Calculated properties

According to HSE06 on r2SCAN geometries, a recoiling Si atom in Si (space group Fd-3m) (bonded to 4 Si, 144-atom cell at 0 K, kicked along [-0.04 -0.73 1], 35° from pointing at a bonded neighbour, on a line that passes 0.6 Å from the Si atom 3.8 Å ahead, one trajectory after a recoil of 27.1 eV) (remark: not checked against measurements) has an excess potential energy ΔE_pot over the pristine lattice at the trajectory's highest-energy snapshot of 23.98 eV.
According to r2SCAN molecular dynamics, the N primary knock-on atom (PKA) in Si3N4 (β-Si3N4, PKA off the threefold axes and bonded to 3 Si, 182-atom supercell, 0 K, recoil direction [-0.28 -0.4 0.68 1], 27° from the direction to a bonded neighbor, impact parameter 0.5 Å with the N atom 2.8 Å ahead, single trajectory, PKA energy 27.1 eV) has a potential energy increase ΔU with respect to the ideal lattice after 2.33 fs of 4.57 eV, a potential energy increase ΔU with respect to the ideal lattice after 3.51 fs of 10.16 eV, a potential energy increase ΔU with respect to the ideal lattice after 5.44 fs of 12.87 eV, a potential energy increase ΔU with respect to the ideal lattice after 7.92 fs of 7.28 eV, a potential energy increase ΔU with respect to the ideal lattice after 11.44 fs of 9.95 eV and a potential energy increase ΔU with respect to the ideal lattice after 17.18 fs of 13.41 eV.
At the HSE06 on r2SCAN geometries level, a recoiling N atom in AlN (space group P63mc) (wurtzite structure, bonded to 4 Al, 192-atom cell at 0 K, kicked along [-0.37 1 -0.63 0.32], 20° from pointing at a bonded neighbour, on a line that passes 0.7 Å from the Al atom 1.8 Å ahead, one trajectory after a recoil of 39.1 eV) (remark: not checked against measurements) shows an excess potential energy ΔE_pot over the pristine lattice at the trajectory's highest-energy snapshot of 30.42 eV.
According to PBEsol on r2SCAN geometries, the Si primary knock-on atom (PKA) in SiC (space group P6_3mc) (one simulation of a 24.8 eV primary knock-on atom with 4 bonds to C on one of the crystallographically distinct 4H sites, supercell of 192 atoms at 0 K, launched away from one bonding partner roughly 3° off their axis, 69° from the direction to a bonded atom and 69° from the c axis, along a line missing the carbon atom 3.2 Å ahead by 1.6 Å) (remark: not checked against measurements) has an excess potential energy ΔE_pot over the pristine lattice at the trajectory's highest-energy snapshot of 20.31 eV.